Simulation summary

Formula & Space group & System & Functional & Lattice constant a [Å] & Lattice constant b [Å] & Lattice constant c [Å] & Density [g/cm³] & Mean distance to the nearest neighbour [Å] & Shortest distance from Co to its first shell of neighbours [Å] \\
\hline
Fe$_{2}$CoNi & Pmmm & -1% uniaxial strain along [010] & DFT-PBEsol & 2.502 & 3.463 & 5.031 & 8.738 & 2.477 & 2.476 \\